compound, symmetry, case, method, remark, result
As2In3P, "Cmc21, No. 36", "wavelength: 850, thickness: 1500, diameter: 30, bias: 3, gap: HSE06, bands: hse06, hole mobility: 200", "a photodiode's simulation (drift-diffusion from r²SCAN+rVV10 and HSE06, with an input set by hand)", with an input set by hand, photodiode bandwidth 35.93 GHz; quantum efficiency at 850 nm 100 %; bandwidth-efficiency product 35.82 GHz; saturation current density 4357.1 A/cm²
InPt3Sb2Y3, "Imm2, No. 44", -, r2SCAN, -, density 9.26 g/cm³; energy above competing phases 60 meV/atom; cohesive energy 5.32 eV/atom; states at Fermi level 0.59 per eV per atom